According to r2SCAN+U, LiFeIn2O5 (space group P3m1) has an energy of formation of -1.88 eV/atom.
At the HSE06 level, hexagonal vanadium monoxide (space group P63/mmc, No. 194) shows a calculated least direct gap of 2.20 eV.